Computed values

At the DFT-PBEsol level, K3VSe4 in I-43m shows an average electron effective mass of 0.98 m₀.
According to TASK, InGa5AlAs7 in #160 has an average electron effective mass of 0.08 m₀.